Simulation summary

Compound	Space group	experimental value	Functional	Formation energy [eV atom⁻¹]
BeAl2C2	No. 166	-	r²SCAN	-0.20
WMo5BC3	Amm2	-	r²SCAN	-0.12
YCu4O8Cl	No. 139	-	r²SCAN	-0.99
LiCaSbO4	No. 10	-	r²SCAN	-2.22
Ba2CuO2Cl	No. 160	-	r2SCAN+rVV10	-2.35
CsCrCl4	No. 15	-	GGA-PBE	-1.49
TaFe5Al2	I41md	-	r²SCAN	-0.14
V3BrCl5	No. 8	-	r²SCAN	-1.61
Tl2Hf(BO3)2	No. 166	-	r2SCAN+rVV10	-2.50
MgZn2P2	No. 137	-	r²SCAN	-0.44
cubic CsK2Sb	-	-	r²SCAN	-0.57
Mn2FeSe4	No. 227	-	r²SCAN	-0.70
NaCaP	No. 189	-	GGA-PBE	-0.81
Tl2S	No. 147	Tl2S (anti-CdI2 type): formation enthalpy = -97 kJ/mol	r2SCAN+rVV10	-0.42
ZnGaSbTe	R3m	-	r2SCAN+rVV10	-0.35
Al(OH)2F·2H2O	No. 44	-	r2SCAN+rVV10	-1.71
Ba3Zn2S5	No. 11	-	r²SCAN	-1.82
Mn2(NH3)S2	No. 11	-	r2SCAN+rVV10	-0.72
Sr5Fe6O18	No. 160	-	r²SCAN	-2.07
Ge2SiO6	C2	-	r²SCAN	-2.17
CsSmCdSe3	No. 63	-	r²SCAN	-1.61
TiVSi	No. 129	-	r²SCAN	-0.71
RuPI	No. 198	-	r²SCAN	-0.11
CsAu2P	No. 129	-	r2SCAN+rVV10	-0.43